DFT results

With RPBE, we obtain for Sn substituting for Al at the Σ5 (310)[001] symmetric tilt grain boundary in CsCl-type RuAl (one solute atom per 0.84 nm²) (remark: not checked against measurements) a solute-induced change in the work of separation per solute atom in the Rice-Wang model, lowest-energy site on either fracture surface (negative = embrittling) of -1.06 eV.
With PBEsol, we obtain for Tl at the Σ5 (310)[001] symmetric tilt grain boundary in fcc Au (one solute atom per 0.54 nm²) (remark: only its sign in r2SCAN was checked against measurements) a solute-induced change in the work of separation per solute atom in the Rice-Wang model, lowest-energy site on either fracture surface (negative = embrittling) of -0.64 eV.